Computed values

formula & symmetry & method & remark & energy of mixing from KAg2VO4 and KLi2VO4 in the I-42m structure [meV/atom] \\
\hline
tetragonal VAgLiKO$_{4}$ & I-4, tetragonal & PBE0 & doubtful: it includes the strain energy of another functional's geometry & -20.00 \\